Calculated properties

| compound | system | theory | remark | stable charge with the Fermi level at the VBM of Al0.25Ga0.75N [e] | stable charge with the Fermi level at the CBM of Al0.25Ga0.75N [e] |
|---|---|---|---|---|---|
| nitrogen vacancy near the interface of (0001)-oriented Al$_{0.25}$Ga$_{0.75}$N with Al$_2$O$_3$ | Ga-face (0001) Al$_{0.25}$Ga$_{0.75}$N/Al$_2$O$_3$ interface 1, 1.5 Å on the Al$_{0.25}$Ga$_{0.75}$N side, bonded to 1 Al + 3 Ga | HISS | one site in one model; shallow levels aren't counted; the defect moves or rebonds away from this site | 3 | -1 |